DFT results

crystal; symmetry; case; functional; remark; hole mass (harmonic mean over directions) [m_e]
tetragonal Hf2TiO6; I4/mmm; at 4 GPa; DFT (PBEsol); doubtful; 0.663